crystal & theory & remark & energy of the substitutional F above the most stable state of F there [eV] & energy of the interstitial F above the most stable state of F there [eV] \\
\hline
F diffusion along the Σ7 (321)[-111] symmetric tilt grain boundary in bcc W & r²SCAN & this method missed its lab check & 1.01 & 0.00 \\